## YRh<sub>7</sub> in Fm-3m, neutral vacant Rh site (next to 12 Rh), 32-atom cell
DFT-r2SCAN results
density of states within about 0.4 eV of the Fermi energy: 1.010 states/eV per atom

## Ca<sub>2</sub>Pt<sub>4</sub>AgGa<sub>3</sub> in P-4m2, Zn atom occupying a Ga lattice site (5-fold site), 1 in 12
r2SCAN+SOC results
density of states within about 0.4 eV of the Fermi energy: 0.350 states/eV per atom

## TaNbW2Se8 in P3m1, neutral W vacancy (site 1 of 2), 36-atom cell
OFR2 results
density of states within about 0.4 eV of the Fermi energy: 0.611 states/eV per atom

## Mg2Ge in P4/nmm
DFT-r2SCAN results
density of states within about 0.4 eV of the Fermi energy: 0.247 states/eV per atom

## Pd<sub>3</sub>Se<sub>4</sub> in R-3m
DFT-r2SCAN results
density of states within about 0.4 eV of the Fermi energy: 0.379 states/eV per atom

## La<sub>2</sub>ZnO<sub>2</sub> in I4/mmm, C atom occupying an O lattice site, 1 in 10
SG4 results
density of states within about 0.4 eV of the Fermi energy: 0.415 states/eV per atom

## NbPt2 in Immm
r2SCAN+SOC results
density of states within about 0.4 eV of the Fermi energy: 0.544 states/eV per atom

## 1T-NbSe2 in P-3m1, Ni substituting for Nb, 25% Ni
DFT-HSE06 results
density of states within about 0.4 eV of the Fermi energy: 0.469 states/eV per atom

## Zr<sub>2</sub>Fe<sub>3</sub>Ni in P6<sub>3</sub>/mmc, neutral vacant Zr site, 36-atom cell
DFT-PBEsol results
remark: doubtful
density of states within about 0.4 eV of the Fermi energy: 1.049 states/eV per atom
spin polarisation near the Fermi level: 0.85 %
net spin magnetisation per cell: 0.673 μ_B
largest single-site spin moment (m<sub>max</sub>): 1.675 μ_B

## Nb<sub>2</sub>RuPd<sub>5</sub> in Pbam, neutral vacant Pd site (site 2 of 3), 32-atom cell
r2SCAN-L results
density of states within about 0.4 eV of the Fermi energy: 0.660 states/eV per atom

## Ti<sub>3</sub>Pt<sub>2</sub>Zn in Pmma, Hf atom occupying a Ti lattice site (next to 4 Pt, 4 Ti and 4 Zn), 1 in 12
DFT (LDA) results
density of states within about 0.4 eV of the Fermi energy: 0.965 states/eV per atom

## BaOsBiO<sub>6</sub> in P312, neutral H interstitial, 27-atom cell
AM05 results
density of states within about 0.4 eV of the Fermi energy: 0.397 states/eV per atom
spin polarisation near the Fermi level: 23.83 %
net spin magnetisation per cell: 2.068 μ_B
largest single-site spin moment (m<sub>max</sub>): 0.455 μ_B